According to r2SCAN+rVV10, tetrakis(dimethylamido)hafnium adsorbed on a full inhibitor layer of butanoic acid (bound by nPrCOOH + OH* → C4H7O2* + H2O; 3.4 per nm²), less one molecule per cell, on amorphous SiO2 with 4.1 OH per nm² (1.45 nm² cell) (remark: not checked against measurements; one patch of a glass that a learned potential made; the slab has a lower form) has a molecular adsorption energy, E(surface + molecule) − E(surface) − E(molecule) of -1.03 eV.
At the ωB97M-V//r2SCAN+rVV10 level, tetrakis(dimethylamido)hafnium adsorbed on a full inhibitor layer of (dimethylamino)trimethylsilane (bound by SiMe3(NMe2) + H* → SiC3H9* + C2H7N; 2.7 per nm²), less one molecule per cell, on amorphous Al2O3 with 7.2×10¹⁴ OH/cm² (in-plane cell area 1.11 nm²) (remark: not checked against measurements; one patch of a glass that a learned potential made; the slab has a lower form) shows a molecular adsorption energy, E(surface + molecule) − E(surface) − E(molecule) of -1.17 eV.
At the r2SCAN+rVV10 level, tetrakis(dimethylamido)hafnium adsorbed on NH-functionalized TiN(111) with all sites of the next N plane taken by NH (in-plane cell area 0.93 nm²) (remark: not checked against measurements) shows a molecular adsorption energy, E(surface + molecule) − E(surface) − E(molecule) of -0.94 eV.
According to optB88-vdW//r2SCAN+rVV10, H2O adsorbed on a full inhibitor layer of benzotriazole (bound by benzotriazole + NH2* → C6H4N3* + NH3; 3.4 per nm²) on amorphous Si3N4 with 4.3 NH2 and 4.3 NH per nm² (1.16 nm² cell) (remark: r2SCAN+rVV10 missed its lab check on layers' densities and losses; one patch of a glass that a learned potential made; the slab has a lower form) has a molecular adsorption energy, E(surface + molecule) − E(surface) − E(molecule) of -0.65 eV.
At the rev-vdW-DF2//r2SCAN+rVV10 level, bis(cyclopentadienyl)dihydridomolybdenum adsorbed on a full inhibitor layer of butanethiol (bound by BuSH → C4H9* + S* + ½ H2; 2.7 per nm²) on clean W(110) surface (in-plane cell area 1.48 nm²) (remark: not checked against measurements) shows a molecular adsorption energy, E(surface + molecule) − E(surface) − E(molecule) of -0.64 eV.
At the rev-vdW-DF2//r2SCAN+rVV10 level, MoCl5 adsorbed on a full inhibitor layer of hexanethiol (bound by HexSH → C6H13* + S* + ½ H2; 2.6 per nm²) on clean Mo(110) surface (in-plane cell area 1.54 nm²) (remark: not checked against measurements; the adsorbed precursor is ionized, so this holds only at about one per cell) shows a molecular adsorption energy, E(surface + molecule) − E(surface) − E(molecule) of -1.59 eV.
According to HSE06-D3(BJ)//r2SCAN+rVV10, H2O adsorbed on a full inhibitor layer of 3-hexyne (bound by hexyne + H* → C6H11*; 2.5 per nm²) on amorphous HfO2 with 6.7×10¹⁴ OH/cm² (in-plane cell area 1.19 nm²) (remark: r2SCAN+rVV10 missed its lab check on layers' densities and losses; one patch of a glass that a learned potential made) has a molecular adsorption energy, E(surface + molecule) − E(surface) − E(molecule) of -0.88 eV.
According to r2SCAN+rVV10, tricarbonyl(trimethylenemethane)ruthenium adsorbed on a full inhibitor layer of bis(dimethylamino)dimethylsilane (bound by SiMe2(NMe2)2 → SiC6H17N2* + ½ H2; 0.7 per nm²) on clean Co(0001) surface (in-plane cell area 1.47 nm²) (remark: not checked against measurements) has a molecular adsorption energy, E(surface + molecule) − E(surface) − E(molecule) of -2.12 eV.
According to r2SCAN+rVV10, H2 adsorbed on a full inhibitor layer of (dimethylamino)trimethylsilane (bound by SiMe3(NMe2) + H* → SiC3H9* + C2H7N; 3.9 per nm²) on amorphous Ta2O5 with 4.7×10¹⁴ OH/cm² (in-plane cell area 1.27 nm²) (remark: this method missed its lab check on layers' densities and losses; one patch of a glass that a learned potential made; the slab has a lower form) has a molecular adsorption energy, E(surface + molecule) − E(surface) − E(molecule) of -0.06 eV.
At the optB88-vdW//r2SCAN+rVV10 level, HfI4 adsorbed on a full inhibitor layer of pyridine (bound by pyridine → pyridine*; 2.5 per nm²) on clean Ru(0001) surface (in-plane cell area 1.57 nm²) (remark: not checked against measurements) shows a molecular adsorption energy, E(surface + molecule) − E(surface) − E(molecule) of -0.77 eV.
At the rev-vdW-DF2//r2SCAN+rVV10 level, tricarbonyl(2,3-dimethylbutadiene)ruthenium adsorbed on a full inhibitor layer of acetic acid (bound by AcOH → C2H3O2* + ½ H2; 6.7 per nm²) on bare Cu(111) (1.48 nm² cell) (remark: not checked against measurements) shows a molecular adsorption energy, E(surface + molecule) − E(surface) − E(molecule) of -0.37 eV.
According to optB88-vdW//r2SCAN+rVV10, aniline adsorbed on amorphous TiO2 with 4.1×10¹⁴ OH/cm² (in-plane cell area 1.46 nm²) (remark: not checked against measurements; one patch of a glass that a learned potential made) has a molecular adsorption energy, E(surface + molecule) − E(surface) − E(molecule) of -1.36 eV.